DFT results

Formula & Space group & Theory & Highest phonon frequency ω_max [cm⁻¹] & ωLO,max at Γ [cm⁻¹] & Phonon band centre [cm⁻¹] & Debye temperature from the mean phonon frequency [K] & Largest phonon band gap [cm⁻¹] & Zero-point energy [meV/atom] \\
\hline
monoclinic Hg2CsBr5 & P21/m & r²SCAN+rVV10 & 256 & 254 & 81 & 156 & 27 & 15.1 \\
monoclinic Ca5As4P4 & C2/m & r2SCAN meta-GGA & 476 & 475 & 198 & 380 & 69 & 36.9 \\